Simulation summary

With r²SCAN+rVV10, we obtain for a 2-atom manganese nucleus on the surface of monolayer MoS2 (remark: this method missed its lab check; reactions weren't searched for, so a lower one may exist) an energy of a form that breaks surface bonds, relative to the lowest intact form of -2.17 eV. Calculations on the reaction MoF6 → MoF5* + F* at a full inhibitor layer of butylphosphonic acid (bound by BuPO3H2 → PC4H10O3* + ½ H2; 5.6 per nm²) on clean (100) surface of TiN (1.78 nm² surface unit cell, gas-phase pressure of 10 Pa) with transition-state theory on rev-vdW-DF2//r²SCAN+rVV10 (remark: not checked against measurements; from a constrained structure, not a true saddle; its electronic state is in doubt; the adsorbed precursor is ionized, so this holds only at about one per cell; with estimated vibrations) yield a log10 of the rate constant of the reaction from the adsorbed state in s⁻¹ (400 °C) of -39.8. Calculations on an unsupported nanowire of diameter 0.96 nm with its axis along [0001], made of molybdenum monophosphide (P-6m2) (16 atoms/cell, cell formula Mo8P8) with r²SCAN (remark: this method missed its lab check on elements' work functions; magnetic here, unlike the bulk, perhaps spuriously) yield a work function of 4.36 eV. Calculations on one Nb atom on free-standing monolayer 1H-MoS2 with two neighbouring empty S columns with r²SCAN+rVV10 (remark: this method missed its lab check) yield an energy relative to the free atom (at the transition state for passing through) of -4.11 eV, an energy relative to bulk Nb (at the transition state for passing through) of 2.65 eV and an energy relative to an adatom on the pristine sheet (at the transition state for passing through) of -1.45 eV. With r²SCAN on r²SCAN+rVV10 geometries, we obtain for an O atom (in OS; bonded to S, and to Ru of the surface) of reacted SOCl2 (split into OS (on Ru) and 2 × Cl (on Ru)) on bare Ru(0001) (coverage 0.99 per nm²) (remark: other products may be lower) a Bader charge of O (ground state) of -1.04 e, a Bader charge of O (with the core hole, counting its charge) of -0.72 e and an adsorbate's gain of Bader electrons with the core hole (which overstates the charge transfer) of 0.84. With r²SCAN, we obtain for a B_i center in ferroelectric lithium metaniobate (remark: this charge state isn't settled) a distance from the B atom to its nearest neighbour, O (charge +3) of 1.37 Å, a distance from the B atom to its nearest neighbour, O (charge +2) of 1.37 Å, a distance from the B atom to its nearest neighbour, O (charge +1) of 1.44 Å and a distance from the B atom to its nearest neighbour, O (charge -1) of 1.42 Å. Calculations on an In atom (bonded to 5 O at 2.12 to 2.29 Å) in amorphous In-Zn oxide (In:Zn = 1:3) (defect-free, quenched sample 2) with r²SCAN (remark: such values missed their lab check, which had only other elements; a learned potential made the glass) yield a quadrupole coupling C_Q of ¹¹⁵In of 271 MHz and a field-gradient asymmetry η of 0.53. Calculations on a Ga atom (neighbours O at 1.84, 1.88, 1.92 and 1.99 Å; nearest metal Ga at 2.72 Å; 1.82 Å from the defect) at an O vacancy holding one H (charge 0; as H on metal; the missing O was bonded to 3 Ga; nearest metals Ga at 1.8 Å, Ga at 1.8 Å, Ga at 2.5 Å, Ga at 3.1 Å and Ga at 3.4 Å) in non-crystalline Ga2O3 with LAK on r²SCAN geometries (remark: not checked against measurements; a learned potential made the glass; the isotropic part lacks core polarization; this form is never the stable one in HSE06) yield an isotropic ⁶⁹Ga hyperfine coupling of 338 MHz, a principal ⁶⁹Ga hyperfine value (smallest in size) of 313 MHz, a principal ⁶⁹Ga hyperfine value (middle in size) of 316 MHz and a principal ⁶⁹Ga hyperfine value (largest in size) of 386 MHz. With HISS, we obtain for a Li_Hf center in monoclinic hafnium(IV) oxide (total spin moment of 1 μB in the -2 charge state and 0 μB in the -3 charge state) (remark: one charge is never the lowest (negative U); such values missed their lab check) a vertical emission energy if radiative (electron capture at charge -2) of 2.92 eV and a vertical photoionization energy (electron release from charge -3) of 6.12 eV. With r²SCAN+rVV10 with PBEsol's Born charges and ε∞, we obtain for rutile TiO2 with 1 Mg for Ti and 1 O vacancy in 8 formula units (lowest arrangement found, (110) film clamped to the lattice of SnO2, space group P1, the ideal rutile cell's axes a ≤ b, single domain at 0 K and fixed strain) (remark: this method missed its lab check; for one orientation of the dopants; the cell is polar, so this may be a frozen ferroelectric's response; undoped rutile TiO2 comes out much too soft) a mean static permittivity of 36.0, a static permittivity normal to the film of 32.8, a static permittivity along a of 37.1, a static permittivity along b of 41.3 and a static permittivity along c of 29.6. Calculations on the reaction Hf-O + NH3 → Hf-NH2 + H-O of one molecule with one Hf-O bond in glassy HfSiO4 (one representative scissile bond (2.07 Å), attacked Hf centre bound to 6 O, leaving-group O bound to 1 Si and 2 Hf at 100° and 141° to the scissile bond) with r²SCAN+rVV10 (remark: barely checked against measurements; a learned potential made the glass; probably about 0.2 eV too low, to judge by coupled cluster on molecules; the search is unsure in glasses with a metal; the attacked bond doesn't fully break) yield a transition-state energy (relative to the free gas and the empty glass) of 1.33 eV and an activation barrier (from the molecule's lowest state beside the bond) of 1.75 eV. With PBEsol, we obtain for polar orthorhombic (Pca21) Hf0.5Zr0.5O2 with Ba on 3.12% of the cation sites and compensating vacancies on 1.56% of the O sites ((111) film, equibiaxial strain 0%, one SQS realization, cell contents Zr16Hf15BaO63) (remark: not checked against measurements) a mean static permittivity (at fixed strain) of 24.6, a static permittivity normal to the film (at fixed strain) of 24.7, a mean optical permittivity of 5.31, a static permittivity along the long axis a (at fixed strain) of 21.8, a static permittivity along b (at fixed strain) of 26.3 and a static permittivity along the polar axis c (at fixed strain) of 25.7. With r²SCAN with HSE06 band edges + a hydrogenic model with r²SCAN's band mass, we obtain for As on Sn's site in rutile SnO2 (P42/mnm) (remark: the host's gap may be too narrow; this method missed its lab check) a transition level above valence band (+1/0) of 2.83 eV and a transition level below conduction band (+1/0) of 0.02 eV. With LDA, we obtain for Hf0.5Zr0.5O2 (Pca2₁) doped with Ti at 6.25% of the cation sublattice ((111) film, equibiaxial strain -2%, one SQS realization, cell contents Hf15Zr15Ti2O64) (remark: not checked against measurements) a theoretical band gap (counting any defect levels) of 3.11 eV. With harmonic transition-state theory on RPBE//rev-vdW-DF2, we obtain for the reaction MoCl5* + SiI3* → MoCl4* + SiClI3* on Si-terminated tetragonal MoSi2(112) (remark: close to its periodic image, so may depend on the cell's size; a much lower path may exist; only an estimate, as no saddle converged; further bonds break past the saddle) a log10 of the forward rate constant in s⁻¹ (200 °C, per site at unit coverages) of -7.5, a log10 of the forward rate constant in s⁻¹ (300 °C, per site at unit coverages) of -4.1 and a log10 of the forward rate constant in s⁻¹ (400 °C, per site at unit coverages) of -1.8. Calculations on a Si_Zr center in monoclinic zirconium(IV) oxide (charge +1, spin 1/2, about C1 symmetry, nucleus: O with 3 Zr at 2.07 to 2.18 Å and 1 O at 2.38 Å, 2.38 Å from the atom with the most spin) with DD-PBE0 on HSE06 geometries yield an isotropic ¹⁷O hyperfine coupling a of -32.2 MHz, an axial ¹⁷O hyperfine coupling b (A∥ = a + 2b) of -28.1 MHz, a quadrupole coupling eQVzz/h of ¹⁷O of -2.28 MHz and a net spin on the atom (in its Voronoi cell) of 0.169 electrons. Calculations on the reaction In2I6(cr) = In2I6(g) (hypothetical molecular crystal built by substitution into the Ga analogue's structure, P21/c, 2 f.u. per primitive cell) with rev-vdW-DF2 (remark: this method missed its lab check on differences between like compounds; the real compound may be bridged, and far less volatile) yield a change in zero-point energy on sublimation of -1.4 kJ/mol. Calculations on the reaction GaCl(g) → GaCl* (adsorption of a growth species) on GaAs(001)-β2(2×4), clean (surface supercell of 2.55 nm²) with ωB97M-V//r²SCAN+rVV10 (remark: not checked against measurements) yield an adsorption energy (negative if bound) of -1.24 eV. With r²SCAN, we obtain for Mn on B's site in BN (F-43m) (in its lowest form at each charge) (remark: the spin is unsure; not checked against measurements) a transition level above valence band (+1/0) of 1.62 eV, a pressure coefficient of the transition level's height above the valence band (+1/0) of 11 meV/GPa and a pressure coefficient of the transition level's depth below the conduction band (+1/0) of -8 meV/GPa. With PBE0-D3(BJ), we obtain for the gas-phase reaction As(OEt)3 + NH3 → As(NH2)(OEt)2 + EtOH a magnitude of the transition state's imaginary frequency of 569 cm-1, a N-H distance in the transition state (breaking bond) of 1.139 Å, a As-O distance in the transition state (breaking bond) of 2.274 Å, a O-H distance in the transition state (forming bond) of 1.380 Å and a As-N distance in the transition state (forming bond) of 1.969 Å. Calculations on the reaction AlMe2(OiPr) → C5H12AlO* + H* (by C-H scission; AlMe2(OiPr) = isopropoxodimethylaluminium) on clean Cu(111) surface (supercell area of 0.88 nm²) with r²SCAN+rVV10 yield a C-H distance at the transition state (a bond that the reaction breaks) of 1.71 Å, a lower bound on the transition state's imaginary frequency of 602 cm-1 and a zero-point correction to the transition-state energy (relative to the separated reactants) of -0.22 eV. Calculations on the gas-phase dissociative ionization e⁻ + AlMe(NHtBu) → Al(NHtBu) + CH3⁺ + 2 e⁻ with PBE0-D3(BJ)//ωB97X-D3(BJ) (remark: not checked against measurements) yield a thermochemical threshold energy at 0 K of 11.75 eV. Calculations on a single Cu adatom on monolayer 1T-SnS2 with rev-vdW-DF2 (remark: the same calculation in r2SCAN+rVV10 missed its lab check on barriers) yield a hopping diffusion barrier in the easiest direction of 0.556 eV. Calculations on gaseous SnH(SiH3) (name: hydrido(silyl)tin) with ωB97X-D3(BJ) yield a zero-point energy of 0.801 eV, a lowest harmonic wavenumber of 102 cm-1 and a highest harmonic wavenumber of 2223 cm-1. With PBEsol, we obtain for the band of the antisymmetric C-H stretch of CH3 bonded to C (2 modes per cell) at the reacting site after the step Si-H* + Si(nPr)Cl3 → Si-Si(nPr)Cl2* + HCl on Si(100)-(2×1), with one H on each dimer atom (1.2 nm² cell) (remark: the product may have lower forms) a mean length of the stretching bonds of 1.104 Å. Calculations on a neutral Xe atom interacting with a neutral Ta atom in vacuum (unrestricted formalism, lowest electronic state obtained) with scalar-relativistic r²SCAN yield a net number of unpaired spins (0.4 Å apart) of 1, a net number of unpaired spins (0.45 Å apart) of 1, a net number of unpaired spins (0.6 Å apart) of 1, a net number of unpaired spins (0.7 Å apart) of 1, a net number of unpaired spins (0.8 Å apart) of 1 and a net number of unpaired spins (0.9 Å apart) of 1. With optB88-vdW//r²SCAN+rVV10, we obtain for the reaction MoOCl4 → MoOCl3* + Cl* at a full inhibitor layer of 3-hexyne (bound by hexyne → C6H9* + ½ H2; 3.4 per nm²) on clean W(110) surface (supercell area of 1.48 nm²) (remark: not checked against measurements; its electronic state is in doubt; the adsorbed precursor is ionized, so this holds only at about one per cell) an activation barrier (from the adsorbed state) of 1.28 eV. Calculations on tantalum cluster containing 5 atoms, supported on molybdenum(110) (most favorable adsorption geometry found, cluster unreacted with the surface) with PBEsol (remark: the same calculation in r2SCAN+rVV10 missed its lab check) yield a binding energy per atom against isolated adatoms (positive if bound) of 0.67 eV, an energy to detach one atom as an isolated adatom of 0.62 eV, an energy per atom relative to the bulk metal of 0.55 eV, a binding energy per atom against free atoms (positive if bound) of 8.38 eV and an energy to split into adsorbed clusters of 3 and 2 atoms of 1.16 eV. With r²SCAN with semicore states, we obtain for an O atom (bonded to 2 In and 1 Ga at 1.84 to 2.14 Å) in a-InGaZnO (In:Ga:Zn = 3:1:1) (defect-free, melt-quenched sample 1) (remark: such values missed their lab check; a learned potential made the glass) a quadrupole coupling C_Q of ¹⁷O of 4.82 MHz. With LDA, we obtain for polar orthorhombic (Pca21) Hf0.5Zr0.5O2 with B on 12.5% of the cation sites and compensating vacancies on 3.12% of the O sites (stress-free, one quasi-random Hf14Zr14B4O62 cell, single domain, axis 1 the long one and 3 along the polarization as counted from fluorite) (remark: not checked against measurements) a piezoelectric constant d33 of -1.8 pm/V, a piezoelectric constant d31 of -1.6 pm/V, a piezoelectric constant d32 of -0.9 pm/V, a piezoelectric constant d15 of -1.4 pm/V, a piezoelectric constant d24 of 6.8 pm/V and a piezoelectric constant d33,f of a clamped film (along c) of -2.62 pm/V. With PBE0-D3(BJ), we obtain for gaseous GeEt4 a Ge-C distance (centre to ligand) of 1.962 Å, an intrinsic atomic orbital charge on the central Ge of 0.96 e and a Bader charge on the central Ge of 1.56 e. With r²SCAN, we obtain for aluminium nitride (P6_3mc) (wurtzite, [0001] tension under constant 2 GPa hydrostatic tensile stress, other stress components relaxed, stress and strain relative to the hydrostatic state) a true tensile stress (at 15% tensile strain) of 40.2 GPa, a true tensile stress (at 16.2% tensile strain) of 40.0 GPa and a true tensile stress (at 17.5% tensile strain) of 38.8 GPa.